Q: What does r2SCAN+rVV10 give for a sheet of GeBi2Se4 (space group R3m) (1 layer)?
A: The E_f is -0.29 eV atom⁻¹.

Task: estimate the HSE06+D3(BJ) result for hafnium zirconium tantalum telluride (HfZrTaTe6) (space group Cm, no. 8).
Answer: E_f -0.77 eV atom⁻¹

Q: What does GGA-PBEsol give for GaAlSbP (space group Pm)?
A: The E_f is -0.23 eV atom⁻¹.

Q: What does HSE06 hybrid DFT give for NaLiO2 (space group P63/mmc)?
A: The E_f is -1.28 eV atom⁻¹.

Q: What does r2SCAN+rVV10 give for InSbTe2 (space group P21/m, no. 11)?
A: The E_f is -0.17 eV atom⁻¹.

Q: What does PET-OMat-S (machine-learned potential) give for intermetallic Nb2Mo2Co3 (space group P3m1, no. 156)?
A: The E_f is -0.06 eV atom⁻¹.

Q: What does GGA-PBEsol give for BaLuCuS3 (space group Cmcm)?
A: The E_f is -1.75 eV atom⁻¹.

Q: What does DFT-LDA give for BiCd2SbAs2O10 (space group P1, no. 1) (remark: doubtful: it includes the strain energy of another functional's geometry)?
A: The E_f is -1.51 eV atom⁻¹.